Computed values

Calculations on the (110) surface of Y3AlN in Pm-3m (ending in half a plane of Y over YAlN) with r²SCAN yield a direction-averaged surface stress (tensile positive) of 1.6 N/m.
Calculations on the (1 0 0) TbMgCo₄ surface in F-43m, no. 216 (outermost layer a half layer of Mg, subsurface 2 Co) with r²SCAN yield a direction-averaged surface stress (tensile positive) of 1.2 N/m.
With r²SCAN, we obtain for the (20-1) surface of K2MoO3S in C2/m (ending in K over KOS) a direction-averaged surface stress (tensile positive) of 0.1 N/m.
With r2SCAN+rVV10, we obtain for the (100) surface of BaPtAs in P213 (ending in Pt over Ba) a direction-averaged surface stress (tensile positive) of 0.7 N/m.
With r2SCAN+rVV10, we obtain for the (111) surface of C7H9BrCuN in C2/c (ending in H (out of CH2) over half a plane of H, HBr (out of H2Br), half a plane of C2H2, H (out of H2Br), half a plane of H, CH, 2 H, CH (out of CH2), C, 2 C, CuC, 3 H, C, N and CuCH2Br) a direction-averaged surface stress (tensile positive) of 0.1 N/m.
Calculations on the (1 0 1) Th₂Au surface in I4/mcm, no. 140 (outermost layer Th, subsurface Au) with r²SCAN yield a direction-averaged surface stress (tensile positive) of 1.5 N/m.
With r²SCAN, we obtain for the (10-10) surface of D019 Ti3Ga in P63/mmc (ending in TiGa over 2 Ti) a direction-averaged surface stress (tensile positive) of 2.6 N/m.
Calculations on the (1 0 0) SrVN₂ surface in P2₁/c, no. 14 (outermost layer Sr, subsurface N) with r²SCAN yield a direction-averaged surface stress (tensile positive) of 0.5 N/m.
With r²SCAN, we obtain for the (0 0 1) Y₆S₅ surface in C2/m, no. 12 (outermost layer a half layer of S, subsurface 3 Y) a direction-averaged surface stress (tensile positive) of 1.0 N/m.
Calculations on the (10-11) surface of NiAs-type CrSe in P63/mmc (ending in half a plane of Cr over Se) with r²SCAN yield a direction-averaged surface stress (tensile positive) of 1.1 N/m.
Calculations on the (0 1 3) dicobalt silicide surface in Pnma, no. 62 (outermost layer Co₂Si, subsurface Co₂Si) with r²SCAN yield a direction-averaged surface stress (tensile positive) of 2.0 N/m.
With r²SCAN, we obtain for the (0 0 1) Sc₄In₂O surface in I4/mmm, no. 139 (outermost layer Sc, subsurface In) a direction-averaged surface stress (tensile positive) of 0.3 N/m.
With r2SCAN+rVV10, we obtain for the (10-1) surface of Sb2AsS2 in C2/m (ending in S over Sb) a direction-averaged surface stress (tensile positive) of 0.9 N/m.
With r2SCAN+rVV10, we obtain for the (0 0 1) C₂₄H₂₂Na₂O₁₂P₄ surface in P-1, no. 2 (outermost layer Na, subsurface O) a direction-averaged surface stress (tensile positive) of -0.6 N/m.
Calculations on the (1 0 0) c-titanium disulphide surface (outermost layer TiS₂, subsurface TiS₂) with r²SCAN yield a direction-averaged surface stress (tensile positive) of 0.2 N/m.
With r²SCAN, we obtain for the (10-12) CaCuSb surface in P6₃/mmc, no. 194 (outermost layer CuSb, subsurface 2 Ca) a direction-averaged surface stress (tensile positive) of 0.9 N/m.
With r²SCAN, we obtain for the (1 1 1) scandium monogermanide surface in Cmcm, no. 63 (outermost layer Ge, subsurface Sc) a direction-averaged surface stress (tensile positive) of 1.7 N/m.
Calculations on the (100) surface of ScRuPdGa in F-43m (ending in half a plane of RuPd over ScGa) with r²SCAN yield a direction-averaged surface stress (tensile positive) of 2.1 N/m.
Calculations on the (0 0 1) sodium carbodiimide surface in C2/m, no. 12 (outermost layer Na, subsurface N) with r²SCAN yield a direction-averaged surface stress (tensile positive) of 0.8 N/m.
Calculations on the (110) surface of Ni2TaAl in Fm-3m (ending in Ni2TaAl over Ni2TaAl) with r²SCAN yield a direction-averaged surface stress (tensile positive) of 3.2 N/m.
Calculations on the (10-10) Y₃MnAlS₇ surface in P6₃, no. 173 (outermost layer a half layer of Mn, subsurface S) with r²SCAN yield a direction-averaged surface stress (tensile positive) of -0.1 N/m.
Calculations on the (1 0 0) cobalt disulphide surface in Pa-3, no. 205 (outermost layer S, subsurface Co) with r²SCAN yield a direction-averaged surface stress (tensile positive) of 3.2 N/m.
Calculations on the (0 1 0) M'-dysprosium orthotantalate surface (outermost layer 2 O, subsurface Dy) with r²SCAN (remark: 4f levels left out) yield a direction-averaged surface stress (tensile positive) of 1.4 N/m.
Calculations on the (2 0 -3) Ti₃W surface in P2₁/m, no. 11 (outermost layer Ti₃W, subsurface Ti₃W) with r²SCAN yield a direction-averaged surface stress (tensile positive) of 1.2 N/m.
With r²SCAN, we obtain for the (1 0 0) Sc₆RuZn₅ surface in Cmmm, no. 65 (outermost layer Sc₆RuZn₅, subsurface Sc₆RuZn₅) a direction-averaged surface stress (tensile positive) of 1.3 N/m.
With r²SCAN, we obtain for the (1 1 0) CdBeS₂ surface in I-42d, no. 122 (outermost layer S, subsurface CdBe) a direction-averaged surface stress (tensile positive) of 0.4 N/m.
Calculations on the (1 1 0) Sr₂CaAg₂ surface in P4/mbm, no. 127 (outermost layer a half layer of Ca, subsurface Sr) with r²SCAN yield a direction-averaged surface stress (tensile positive) of 0.5 N/m.
Calculations on the (0 1 1) BaNi₂Al₅ surface in Immm, no. 71 (outermost layer a half layer of Ba, subsurface Al) with r²SCAN yield a direction-averaged surface stress (tensile positive) of 0.1 N/m.
Calculations on the (111) surface of Heusler ScNi2Sn in Fm-3m (ending in half a plane of Sc over Ni) with r²SCAN yield a direction-averaged surface stress (tensile positive) of 2.3 N/m.
With r²SCAN, we obtain for the (102) surface of Zn3BeSe4 in I-42m (ending in Se over Zn3BeSe2) a direction-averaged surface stress (tensile positive) of 0.4 N/m.
Calculations on the (2 0 1) U₂Pt₂In surface in P4/mbm, no. 127 (outermost layer Pt, subsurface U) with r²SCAN yield a direction-averaged surface stress (tensile positive) of 0.8 N/m.
Calculations on the (0 0 1) FeB-type LaCu surface (outermost layer LaCu, subsurface LaCu) with r²SCAN yield a direction-averaged surface stress (tensile positive) of 1.2 N/m.